First-principles data

Ta at the Σ3 (111)[1-10] symmetric tilt grain boundary in fcc Cu, one solute atom per 0.66 nm² / RPBE (remark: only its sign in r2SCAN was checked against measurements) / Rice-Wang change in the work of separation per solute atom (negative if embrittling) (solute at its most stable site on either fracture surface) -0.01 eV
Si substituting for Ru at the Σ3 (112)[1-10] symmetric tilt grain boundary in RuAl with the CsCl structure, one solute atom per 0.87 nm² / RPBE (remark: not checked against measurements) / Rice-Wang change in the work of separation per solute atom (negative if embrittling) (solute at its most stable site on either fracture surface) -2.05 eV
Cl substituting for Ti at the metastable form of the coincidence interface of C54 TiSi2(001) with N-terminated TiN(111), one solute atom per 1.38 nm², matched at 7:19 surface cells, rotated by 4.2°, TiN strained by -3.1% and -3.6%, with a the shortest axis and c the longest / DFT-r2SCAN (remark: this method missed its lab check; an idealized interface, with no sites tried inside the TiN; the clean interface may be only metastable; the fracture surfaces are metastable; the host has moments that may be an artifact; the conductor would break within itself first) / Rice-Wang change in the work of separation per solute atom (negative if embrittling) (solute on the TiSi2 fracture surface) -5.53 eV / change in the work of separation per area (solute on the TiSi2 fracture surface) -0.64 J/m²
H at the metal/ceramic-type coincidence boundary joining Cu(111) to the Si-terminated (111) face of 3C-SiC, one solute atom per 0.72 nm², matched at 13:9 surface cells, rotated by 13.9°, SiC strained by -1.4% and -1.4% / DFT-PBEsol (remark: the same calculation in r2SCAN missed its lab check; an idealized interface, with no sites tried inside the SiC; the conductor would break within itself first) / Rice-Wang change in the work of separation per solute atom (negative if embrittling) (solute on the Cu fracture surface) -0.55 eV
N at the Σ7 (321)[-111] symmetric tilt grain boundary in bcc Mo, one solute atom per 0.93 nm² / DFT-PBEsol (remark: only its sign in r2SCAN was checked against measurements) / Rice-Wang change in the work of separation per solute atom (negative if embrittling) (solute left where the cleavage finds it) -0.41 eV
Mo substitution for Si at the (110) TB in MnP-type NiSi, one solute atom per 0.68 nm² / RPBE (remark: not checked against measurements; the fracture surfaces are metastable) / Rice-Wang change in the work of separation per solute atom (negative if embrittling) (solute at its most stable site on either fracture surface) -0.22 eV
Ti-for-Sc substitution at the Σ3 (112)[1-10] STGB of L1_2 Al$_3$Sc, one solute atom per 1.64 nm² / RPBE (remark: not checked against measurements; the cut leaves faces that lie above the crystal's plain ones) / Rice-Wang change in the work of separation per solute atom (negative if embrittling) (solute at its most stable site on either fracture surface) 0.10 eV
S substituting for Mo at the coincidence interface of tetragonal MoSi2(110) with β-Si3N4(0001), one solute atom per 0.53 nm², matched at 3:1 surface cells, rotated by 29.9°, Si3N4 strained by 3.1% and 2.8% / RPBE (remark: the same calculation in r2SCAN missed its lab check; an idealized interface, with no sites tried inside the Si3N4; the fracture surfaces are metastable) / Rice-Wang change in the work of separation per solute atom (negative if embrittling) (solute on the MoSi2 fracture surface) -1.44 eV
interstitial N at the Σ3 (111)[1-10] symmetric tilt grain boundary in fluorite NiSi2, one solute atom per 0.88 nm² / DFT-PBEsol (remark: not checked against measurements) / Rice-Wang change in the work of separation per solute atom (negative if embrittling) (solute left where the cleavage finds it) 0.09 eV
Sn at the coincidence interface of Cu(111) with β-Si3N4(0001), one solute atom per 0.50 nm², matched at 9:1 surface cells, rotated by 0°, Si3N4 strained by -0.3% and -0.3% / DFT-PBEsol (remark: the same calculation in r2SCAN missed its lab check; an idealized interface, with no sites tried inside the Si3N4; the conductor would break within itself first; the fracture surfaces are metastable) / Rice-Wang change in the work of separation per solute atom (negative if embrittling) (solute on the Cu fracture surface) -1.15 eV
cadmium impurity at the CSL Σ9 (221)[1-10] symmetric tilt boundary in fcc aluminum, one solute atom per 0.96 nm² / RPBE (remark: only its sign in r2SCAN was checked against measurements) / Rice-Wang change in the work of separation per solute atom (negative if embrittling) (solute left where the cleavage finds it) -0.42 eV
substitutional P on Si sites at the (114)[1-10] symmetric tilt grain boundary of C11b-WSi$_2$, one solute atom per 0.82 nm² / DFT-PBEsol (remark: not checked against measurements) / Rice-Wang change in the work of separation per solute atom (negative if embrittling) (solute left where the cleavage finds it) -0.61 eV
Ti substituting for Ni at the coincidence interface of NiAl(110) with O-terminated α-quartz SiO2(0001), one solute atom per 1.74 nm², matched at 15:8 surface cells, rotated by 30°, SiO2 strained by 2.9% and 0.8% / DFT-PBEsol (remark: the same calculation in r2SCAN missed its lab check; an idealized interface, with no sites tried inside the SiO2; the partner has distorted; the conductor would break within itself first; the fracture surfaces are metastable; the bare oxygen-rich face may have a lower form) / Rice-Wang change in the work of separation per solute atom (negative if embrittling) (solute on the NiAl fracture surface) 0.17 eV
S substituting for Al at the Σ3 (112)[1-10] symmetric tilt grain boundary in RhAl with the CsCl structure, one solute atom per 0.87 nm² / DFT-r2SCAN (remark: not checked against measurements) / Rice-Wang change in the work of separation per solute atom (negative if embrittling) (solute at its most stable site on either fracture surface) -2.55 eV / change in the work of separation per area (solute at its most stable site on either fracture surface) -0.47 J/m² / free-surface segregation energy from a substitutional site in bulk RhAl (negative if bound) (solute at its most stable site on either fracture surface) -3.92 eV
Mg at the Cu(111)/TaN(0001) coincidence interface with N-terminated WC-type TaN, one solute atom per 0.66 nm², matched at 4:3 surface cells, rotated by 30°, TaN strained by -0.6% and -0.6% / DFT-r2SCAN (remark: this method missed its lab check; an idealized interface, with no sites tried inside the TaN; the fracture surfaces are metastable) / Rice-Wang change in the work of separation per solute atom (negative if embrittling) (solute on the TaN fracture surface) -1.11 eV / change in the work of separation per area (solute on the TaN fracture surface) -0.27 J/m²
S at the Σ11 (113)[1-10] symmetric tilt grain boundary in fcc Rh, one solute atom per 0.84 nm² / DFT-r2SCAN (remark: only its sign was checked against measurements) / Rice-Wang change in the work of separation per solute atom (negative if embrittling) (solute at its most stable site on either fracture surface) -3.08 eV / change in the work of separation per area (solute at its most stable site on either fracture surface) -0.59 J/m²
Ge at the Cu(111)/Ru(0001) coincidence interface, one solute atom per 0.72 nm², matched at 13:12 surface cells, rotated by 16.1°, Ru strained by -2.7% and -2.7% / DFT-PBEsol (remark: the same calculation in r2SCAN missed its lab check; an idealized interface, with no sites tried inside the Ru; the conductor would break within itself first) / Rice-Wang change in the work of separation per solute atom (negative if embrittling) (solute on the Cu fracture surface) -0.35 eV
fcc Ir Σ11 (113)[1-10] symmetric tilt grain boundary containing Ag solute, one solute atom per 0.86 nm² / RPBE (remark: only its sign in r2SCAN was checked against measurements) / Rice-Wang change in the work of separation per solute atom (negative if embrittling) (solute left where the cleavage finds it) -1.38 eV
S at the Mo(110)/Ru(0001) coincidence interface, one solute atom per 1.05 nm², matched at 15:16 surface cells, rotated by 24.7°, Ru strained by 3% and 0.9% / DFT-PBEsol (remark: the same calculation in r2SCAN missed its lab check; an idealized interface, with no sites tried inside the Ru) / Rice-Wang change in the work of separation per solute atom (negative if embrittling) (solute on the Ru fracture surface) -2.60 eV
Cl substituting for Si at the coincidence interface of Si-terminated NiSi2(111) with Ti-terminated TiN(111), one solute atom per 0.88 nm², matched at 7:12 surface cells, rotated by 10.9°, TiN strained by -2.8% and -2.8% / DFT-PBEsol (remark: the same calculation in r2SCAN missed its lab check; an idealized interface, with no sites tried inside the TiN; the conductor would break within itself first) / Rice-Wang change in the work of separation per solute atom (negative if embrittling) (solute on the NiSi2 fracture surface) -1.26 eV
Sn_Si at the Σ11 (113)[1-10] symmetric tilt grain boundary in CaF2-type CoSi$_2$, one solute atom per 0.94 nm² / DFT-PBEsol (remark: not checked against measurements; the fracture surfaces are metastable) / Rice-Wang change in the work of separation per solute atom (negative if embrittling) (solute at its most stable site on either fracture surface) -1.39 eV
O at the coherent Ir(111)/Ru(0001) interface, one solute atom per 0.77 nm², matched at 1:1 surface cells, rotated by 0°, Ru strained by 0.5% and 0.5% / DFT-PBEsol (remark: the same calculation in r2SCAN missed its lab check; an idealized interface, with no sites tried inside the Ru; the conductor would break within itself first) / Rice-Wang change in the work of separation per solute atom (negative if embrittling) (solute on the Ru fracture surface) -4.42 eV
Cu solute at the (10-11)[1-210] symmetrical tilt grain boundary in hcp Ru, one solute atom per 0.66 nm² / DFT-r2SCAN (remark: only its sign was checked against measurements) / Rice-Wang change in the work of separation per solute atom (negative if embrittling) (solute at its most stable site on either fracture surface) -0.58 eV / change in the work of separation per area (solute at its most stable site on either fracture surface) -0.14 J/m²
B at the Σ9 (114)[1-10] symmetric tilt grain boundary in bcc W, one solute atom per 0.85 nm² / RPBE (remark: only its sign in r2SCAN was checked against measurements) / Rice-Wang change in the work of separation per solute atom (negative if embrittling) (solute at its most stable site on either fracture surface) 0.41 eV